Calculations on rhombohedral RaNpN2 (R-3m, no. 166) with r²SCAN yield a density of 10.94 g/cm³, an energy above competing phases of 58 meV/atom, a cohesive energy of 4.93 eV/atom and a states at Fermi level of 0.37 per eV per atom.
With r2SCAN+rVV10, we obtain for gamma-CsPbCl3 a density of 4.29 g/cm³, an energy above competing phases of 10 meV/atom and a cohesive energy of 3.39 eV/atom. Measurements on it find a density of 4.24 g/cm³ (orthorhombic, 298 K).
Calculations on tetragonal Rb3MoHO4 (I4/mcm, no. 140) with r²SCAN yield a density of 3.73 g/cm³, an energy above competing phases of 0 meV/atom and a cohesive energy of 4.22 eV/atom.
With r²SCAN, we obtain for tetragonal LaRuGe (P4/nmm, no. 129) a density of 7.80 g/cm³, an energy above competing phases of -22 meV/atom, a cohesive energy of 5.44 eV/atom and a states at Fermi level of 0.82 per eV per atom.